compound & space group & system & theory & remark & result & observed \\
\hline
cubic SiZn2 & Fm-3m & - & DFT-LDA & - & formation energy from the elements 0.20 eV/atom & - \\
orthorhombic AsGeSe & Pnna & -3% isotropic strain within the (001) plane & DD-PBE0 & - & theoretical band gap 2.38 eV & - \\
rhombohedral BBr2Cd2O3Rb & R32 & - & SevenNet-l3i5 (machine-learned potential) & without LO-TO splitting & maximum zone-center phonon frequency (no LO-TO splitting) 1174 cm-1 & - \\
Na3LiSr2O4 & Cm & +2% biaxial strain in the (100) plane & TASK & - & theoretical band gap 5.32 eV & - \\
orthorhombic AgSnZnZr & Pmmm & - & PET-MAD-S 1.6 (machine-learned potential) & - & V/N 18.8 Å^3/atom & - \\
Li3ScBi2 & P-3m1 & - & GGA-PBEsol & - & second-order elastic constant C33 70.11 GPa; second-order elastic constant C44 31.03 GPa; VRH Poisson's ratio 0.221; aggregate compressional wave velocity V_P 3.541 km s⁻¹; speed of sound (shear waves, polycrystal) 2.119 km s⁻¹; Debye characteristic temperature from elastic data 255.1 K & - \\
rhombohedral CaClNaS & R3m & - & optPBE-vdW & - & formation energy from the elements -2.08 eV/atom & - \\
Rh2O3(II)-type indium sesquioxide & - & - & sX-LDA & - & theoretical band gap 2.28 eV & In2O3 (bixbyite, Ia-3): optical gap 3.71 eV \\
tetragonal InNi5P & P4/mmm & - & r²SCAN & - & resistivity ρ at 300 K 11.4 μΩ-cm & - \\
tetragonal IK2N3 & P4/mbm & - & HSE & - & V/N 24.5 Å^3/atom & - \\
monoclinic La4N2Te3 & C2/c & - & PET-OMAD-S (machine-learned potential) & - & compression modulus 45 GPa & - \\
tetragonal HfO8PbZr2 & I-42m & 2.5 GPa & r²SCAN & - & V/N 11.5 Å^3/atom & - \\
monoclinic AsB3PSb & Cm & - & r2SCAN+D3(BJ)-ATM & - & theoretical band gap 0.82 eV & - \\
rhombohedral Ge3Si2 & R-3m & - & GGA-PBEsol & - & lowest optical phonon frequency at Γ (imaginary shown as negative) 50.74 cm-1; orientation-averaged phonon thermal conductivity at 300 K 34.70 W/(m·K); basal-plane (⊥ c) lattice thermal conductivity at T = 300 K 41.03 W/(m·K); c-axis lattice thermal conductivity at 300 K 22.06 W/(m·K); Tr(κ_L)/3 at 300 K with zero isotopic mass variance 38.29 W/(m·K) & - \\
Ca3PBr3 & Pm-3m & -1.5% uniaxial strain along [001] & PET-OMat-S (machine-learned potential) & - & V/N 29.0 Å^3/atom & - \\
tetragonal Fe5Ga2Ni & I4/mmm & - & PBEsol+DMFT & - & largest lasting magnetic moment of any d shell in the paramagnetic regime 1.915 μB; largest instantaneous d-shell moment m_inst 2.391 μB & - \\
rhombohedral Cd3MgS2Se2 & R3m & 4.5 GPa & HISS & - & theoretical band gap 2.34 eV & - \\
hexagonal Al3CuIn2Y3 & P-62m & - & GGA-PBEsol & - & formation energy from the elements -0.50 eV/atom & - \\
tetragonal RuV2 & I4/mmm & - & DFT-LDA & - & Debye characteristic temperature from elastic data 520.0 K & - \\
tetragonal CGa2Mn2Y & P4/mmm & - & OFR2 & - & theoretical band gap 0.00 eV & - \\
orthorhombic beryllium telluride (BeTe) & Cmc21 & - & GGA-PBEsol & - & G_VRH 40.48 GPa; VRH Young's modulus 99.18 GPa; frequency of the highest optical mode at Γ in the computed cell 526.1 cm-1; VRH Poisson's ratio 0.225; aggregate compressional wave velocity V_P 4.714 km s⁻¹; speed of sound (shear waves, polycrystal) 2.808 km s⁻¹ & - \\
orthorhombic CdPb3Te4 & Pmm2 & - & r²SCAN & - & formation energy from the elements -0.47 eV/atom & - \\
Sr3PbO4 & Amm2 & - & r²SCAN & without LO-TO splitting & maximum zone-center phonon frequency (no LO-TO splitting) 288 cm-1 & - \\
hexagonal Ba3InN3 & P63/m & - & r²SCAN & - & V/N 24.1 Å^3/atom & - \\